{"formula": "B2 HoMg", "xc": "r2SCAN", "permittivity at 633 nm (ε1)": -2.4, "permittivity at 633 nm (ε2)": 18}
{"formula": "Co2(OH)3Br", "sg": "C2/m", "xc": "HSE06", "theoretical least direct gap [eV]": 4.30}
{"formula": "rhombohedral Cr2(SO4)3", "sg": "#148", "xc": "HSE06", "sizes of the largest moments within atomic spheres (Cr) [μB]": 2.45}
{"formula": "monoclinic Mn2TiO6", "sg": "#12", "xc": "HSE06", "sizes of the largest moments within atomic spheres (Mn) [μB]": 2.69}
{"formula": "orthorhombic Sr3Au4Al4", "sg": "#71", "xc": "r2SCAN", "mean Bader charge (Sr) [e]": 1.36, "mean Bader charge (Au) [e]": -2.26, "mean Bader charge (Al) [e]": 1.24}
{"formula": "triclinic C14H17N3O4S", "sg": "#2", "xc": "r2SCAN+rVV10", "nearest neighbours (H–O) [Å]": 0.98, "nearest neighbours (H–N) [Å]": 1.02, "nearest neighbours (C–H) [Å]": 1.08, "nearest neighbours (C–O) [Å]": 1.22, "nearest neighbours (C–N) [Å]": 1.29, "nearest neighbours (C–C) [Å]": 1.37}
{"formula": "tetragonal CsBrCl", "sg": "#139", "xc": "r2SCAN+rVV10", "mean Bader basin volume (Cs) [Å³]": 38.3, "mean Bader basin volume (Br) [Å³]": 38.6, "mean Bader basin volume (Cl) [Å³]": 34.8}
{"formula": "ScHf3Ru4", "sg": "Pmmm", "xc": "r2SCAN", "absorption of a small sphere in water (400 to 700 nm) [μm²/μm³]": 11, "absorption of a small sphere in water (700 to 1350 nm) [μm²/μm³]": 5.0}
{"formula": "SrAu9Bi2", "sg": "R-3m", "xc": "r2SCAN", "mean Bader basin volume (Sr) [Å³]": 18.8, "mean Bader basin volume (Au) [Å³]": 20.9, "mean Bader basin volume (Bi) [Å³]": 25.3}
{"formula": "rhombohedral TlTcF6", "sg": "#166", "xc": "r2SCAN", "sizes of spin moments (with spin-orbit coupling, Tc) [μB]": 1.12, "net spin moment (with spin-orbit coupling) [μB per formula unit]": 1.99}
{"formula": "orthorhombic GdRuGe", "sg": "#62", "xc": "r2SCAN", "states at the Fermi level [per eV per atom]": 0.60}
{"formula": "orthorhombic CrCoIr2", "sg": "#63", "xc": "r2SCAN", "theoretical band gap [eV]": 0.00}
{"formula": "triclinic Ag6MgMo10O33", "sg": "#1", "xc": "r2SCAN+U", "mean Bader charge (Ag) [e]": 0.79, "mean Bader charge (Mg) [e]": 1.76, "mean Bader charge (Mo) [e]": 2.77, "mean Bader charge (O) [e]": -1.04}
{"formula": "CaMgGeO4 olivine", "xc": "r2SCAN", "bulk modulus [GPa]": 105}
{"formula": "tetragonal Ta5Mn", "sg": "#123", "xc": "r2SCAN", "remark": "metallic, and in good metals electrons carry most of the heat", "bulk over shear modulus": 2.70, "longitudinal sound speed [km/s]": 4.50, "transverse sound speed [km/s]": 2.24, "mean sound speed [km/s]": 2.51, "Debye temperature [K]": 292, "minimum lattice thermal conductivity [W/(m K)]": 0.76}
{"formula": "Ba2Ag5Zn4", "sg": "C2/m", "xc": "r2SCAN", "electrons per atom (filled shells, Ba 5p)": 6.0, "band centre from the Fermi level (filled shells, Ba 5p) [eV]": -14.07, "electrons per atom (filled shells, Ag 4d)": 9.9, "band centre from the Fermi level (filled shells, Ag 4d) [eV]": -4.88, "electrons per atom (filled shells, Zn 3d)": 10, "band centre from the Fermi level (filled shells, Zn 3d) [eV]": -7.55}
{"formula": "trigonal SrMgCu2Si2", "sg": "#164", "xc": "r2SCAN", "theoretical band gap [eV]": 0.00}
{"formula": "anti-Th3P4-type Gd4Sb3", "xc": "r2SCAN+rVV10", "nearest neighbours (Gd–Sb) [Å]": 3.11}
{"formula": "AgCo2Se4", "sg": "Fd-3m", "xc": "r2SCAN", "electrons per atom (filled shells, Ag 4d)": 9.7, "band centre from the Fermi level (filled shells, Ag 4d) [eV]": -4.38, "electrons per atom (filled shells, Co 3d)": 7.7, "band centre from the Fermi level (filled shells, Co 3d) [eV]": -1.61, "electrons per atom (filled shells, Se 4p)": 4.5, "band centre from the Fermi level (filled shells, Se 4p) [eV]": -3.59}
{"formula": "rhombohedral Nb2AuC", "sg": "#160", "xc": "r2SCAN", "colour CIELAB (L*)": 76, "colour CIELAB (a*)": 2, "colour CIELAB (b*)": 2, "colour CIELAB (C*)": 3}
{"formula": "orthorhombic La3Pt3Zn", "sg": "#63", "xc": "r2SCAN", "reflectance (450 nm) [%]": 41, "reflectance (550 nm) [%]": 55, "reflectance (633 nm) [%]": 60, "reflectance (650 nm) [%]": 60}
{"formula": "orthorhombic Ba3Au2Sn7", "sg": "#65", "xc": "r2SCAN", "electrons per atom (filled shells, Ba 5p)": 6.0, "band centre from the Fermi level (filled shells, Ba 5p) [eV]": -13.75, "electrons per atom (filled shells, Au 5d)": 9.6, "band centre from the Fermi level (filled shells, Au 5d) [eV]": -4.97, "electrons per atom (filled shells, Sn 5s)": 1.7, "band centre from the Fermi level (filled shells, Sn 5s) [eV]": -7.00}
{"formula": "monoclinic C11H15CrN2O10", "sg": "#15", "xc": "r2SCAN+rVV10", "electrons per atom (filled shells, C 2p)": 2.5, "band centre from the valence band top (filled shells, C 2p) [eV]": -5.80, "electrons per atom (filled shells, O 2p)": 4.8, "band centre from the valence band top (filled shells, O 2p) [eV]": -4.57}
{"formula": "orthorhombic BaAu3GaAl", "sg": "#63", "xc": "r2SCAN", "states at the Fermi level per eV per atom of its element (Ba 5d)": 0.54, "states at the Fermi level per eV per atom of its element (Au 5d)": 0.068, "states at the Fermi level per eV per atom of its element (Ga 4s)": 0.071, "states at the Fermi level per eV per atom of its element (Ga 4p)": 0.66, "states at the Fermi level per eV per atom of its element (Al 3p)": 0.43}